DFT results

With GGA-PBEsol, we obtain for the band of the rock of CH3 bonded to C (mixed with the rock of CH3 bonded to N; rock of CH2 bonded to C and N; the highest in wavenumber of 4 such; one mode per cell) at the reacting site after the step Hf(NEtMe)4 → Hf(NEtMe)3* + NEtMe* on p(2×2) asymmetric-dimer phase of bare Si(100) (in-plane cell area of 1.2 nm²) (remark: the product may have lower forms) a harmonic wavenumber of 1202 cm-1. Calculations on a H interstitial paired with a H interstitial (Hᵢ–Hᵢ) in α-gallium(III) nitride (charge 0, C3v symmetry, local vibrational mode: the 3rd highest of 3, mainly a rattling of the whole H2 molecule) with HSE06 at r2SCAN's lattice yield a harmonic wavenumber of 898 cm-1. With GGA-PBEsol, we obtain for the band of the symmetric C-H stretch of CH3 bonded to Si (2 modes per cell) at the reacting site after the step N-H* + SiMe3Cl → N-SiMe2Cl* + CH4 on β-Si₃N₄(0001) with NH₂ and NH coverages of 6.0 and 6.0 nm⁻² (in-plane cell area of 1.5 nm²) (remark: such values missed their lab check in r2SCAN+rVV10; the product may have lower forms) a harmonic wavenumber (intensity-weighted mean) of 2947 cm-1. Calculations on substitutional C on the Si site paired with substitutional S on the O site (CSi–SO) in α-quartz silicon dioxide (P3₂21, No. 154) (charge 0, C1 symmetry, local vibrational mode: the 2nd highest of 3, in a phonon gap) with RPBE at r2SCAN's lattice (remark: its lab check passed, but had no case like this; may lie within the host's longitudinal optical band) yield a harmonic wavenumber of 875 cm-1. With HSE06 at r2SCAN's lattice, we obtain for C on O's site next to N on O's site in monoclinic HfO2 (P21/c) (charge +1, at a 3-fold site of O, C1 symmetry, local vibrational mode: the only one, mainly a stretch of N-C) (remark: its lab check passed, but had no case like this) a harmonic wavenumber of 1513 cm-1. With GGA-PBEsol, we obtain for the band of the umbrella of CH3 bonded to Si (3 modes per cell) at the reacting site after the step SiMe3(NMe2) → SiMe3* + NMe2* on clean alpha-Al₂O₃ (0001) (in-plane cell area of 1.4 nm²) (remark: such values missed their lab check in r2SCAN+rVV10; the product may have lower forms) a harmonic wavenumber (intensity-weighted mean) of 1197 cm-1. With r²SCAN, we obtain for substitutional P on the Se site paired with a H interstitial (P_Se–Hᵢ) in 2H-tungsten diselenide (P6₃/mmc, No. 194) (2H polytype, at the measured lattice, charge 0, C3v symmetry, local vibrational mode: the 3rd highest of 4) a harmonic wavenumber of 412 cm-1 and a harmonic wavenumber (D in place of the defect's H) of 407 cm-1. With GGA-PBEsol, we obtain for the band of the antisymmetric Si-H stretch of SiH3 bonded to Ge (2 modes per cell) at the reacting site after the step SiH4(g) → SiH3* + H* (at two bonded surface atoms (bare Ge and bare Ge)) on otherwise H-saturated Ge(110) surface (in-plane cell area of 1.4 nm²) (remark: the product may have lower forms) a harmonic wavenumber (intensity-weighted mean) of 2148 cm-1.